DD-r²SCAN gives the (Al_Hf + N_O) complex in ferroelectric orthorhombic hafnium oxide (ground-state structure at each charge state q) (remark: not checked against measurements) a transition level above valence band (+1/-1) of 2.72 eV, a pressure coefficient of the transition level's height above the valence band (+1/-1) of -7 meV/GPa and a pressure coefficient of the transition level's depth below the conduction band (+1/-1) of 18 meV/GPa. r²SCAN+rVV10 predicts that Sn adatom on a freestanding GaS monolayer (remark: such values missed their lab check) has a transition level above valence band (0/-1) of 2.58 eV, a transition level below conduction band (0/-1) of 0.22 eV and a transition level relative to the vacuum level (0/-1) of -3.91 eV. G0W0@r²SCAN + r²SCAN relaxation energies predicts that P_i in monoclinic zirconia [P2_1/c, No. 14] (remark: a lower state may be missing; an unsure finite-size correction; the host's gap may be too narrow; not converged with the cell's size; not checked against measurements) has a transition level above valence band (+5/+3) of 2.43 eV. dielectric-dependent range-separated hybrid r²SCAN predicts that Zr on W's site beside O on Se's site in free-standing monolayer 2H-WSe2 (remark: depends on the cell's size; such values missed their lab check) has a transition level above valence band (+1/0) of 0.14 eV, a transition level below conduction band (+1/0) of 2.44 eV and a transition level relative to the vacuum level (+1/0) of -5.63 eV. r²SCAN with HSE06 band edges predicts that Y on B's site in zinc-blende BP [F-43m] (remark: less sure for a partly filled d or f shell) has a transition level above valence band (+1/0) of 0.95 eV and a transition level below conduction band (+1/0) of 1.01 eV. HSE06 hybrid DFT gives Bi_O defect in a free-standing BiOCl monolayer (remark: the same atoms are lower as another defect; one charge is never the lowest in HSE06 (negative U); such values missed their lab check) a transition level above valence band (+1/0) of 2.45 eV, a transition level below conduction band (+1/0) of 1.32 eV, a transition level relative to the vacuum level (+1/0) of -5.73 eV, a transition level above valence band (0/-1) of 2.19 eV, a transition level below conduction band (0/-1) of 1.58 eV and a transition level relative to the vacuum level (0/-1) of -5.99 eV. r2SCAN meta-GGA predicts that Ru_Si in 4H-silicon carbide (ground-state structure at each charge state q) (remark: not checked against measurements) has a transition level above valence band (0/-1) of 2.31 eV, a pressure coefficient of the transition level's height above the valence band (0/-1) of 6 meV/GPa and a pressure coefficient of the transition level's depth below the conduction band (0/-1) of -3 meV/GPa. r²SCAN+rVV10 with HSE06 band edges + a polaron self-interaction correction predicts that Ag_Cd in hexagonal cadmium selenide (remark: spin-orbit coupling matters here, and is left out; less sure for a partly filled d or f shell; may be too deep; this method missed its lab check) has a transition level above valence band (0/-1) of 0.65 eV and a transition level below conduction band (0/-1) of 0.94 eV. r²SCAN+rVV10 gives an adatom of Si on free-standing monolayer 2H-MoSe2 (remark: the carrier is lower when delocalised; the same atoms are lower as another defect; such values missed their lab check) a transition level above valence band (0/-1) of 1.94 eV, a transition level below conduction band (0/-1) of -0.37 eV and a transition level relative to the vacuum level (0/-1) of -3.64 eV. G0W0@r²SCAN + r²SCAN relaxation energies predicts that Cu_i in cubic yttrium oxide (remark: a lower state may be missing; the guest may have taken a host atom's site; less sure for a partly filled d or f shell; the carriers may be the host's own; the host's gap may be too narrow; not converged with the cell's size; not checked against measurements) has a transition level above valence band (+1/-1) of 4.89 eV. DD-r²SCAN gives N_O in bixbyite indium oxide (ground-state structure at each charge state q) (remark: not checked against measurements) a transition level above valence band (+2/0) of 1.83 eV, a pressure coefficient of the transition level's height above the valence band (+2/0) of -12 meV/GPa and a pressure coefficient of the transition level's depth below the conduction band (+2/0) of 48 meV/GPa. DD-r²SCAN predicts that V_N in sinoite (disilicon dinitride oxide) (spin state with total moment 0 μB for defect charge +1 and 1 μB for defect charge 0) (remark: the same atoms are lower as another defect) has a transition level above valence band (+1/0) of 3.82 eV and a transition level below conduction band (+1/0) of 4.23 eV.